## decomposition of RuF4* to RuF3* + F* over aluminum-terminated RuAl(100) with preadsorbed carbon (7.4 atoms/nm²), 1.07 nm² cell
harmonic transition-state theory on optB88-vdW//rev-vdW-DF2 results
remark: the same calculation in rev-vdW-DF2 missed its lab check on clean surfaces' barriers; the surface itself rearranges; the layer rearranges into a lower form than its reference; the layer has a lower arrangement that the search missed; the search may have missed a lower arrangement of the layer; may be too fast, as any rise to the separated fragments isn't counted; further bonds break past the saddle
log10(k_rev/s⁻¹) at 300 °C, per site at unit coverages: 8.1

## reaction Rh(PF3)2(g) + e⁻ → Rh(PF3)⁺(g) + PF3⁻(g) + e⁻
PBE0-D3(BJ)//ωB97X-D3(BJ) results
remark: not checked against measurements
thermodynamic threshold (T = 0 K): 9.51 eV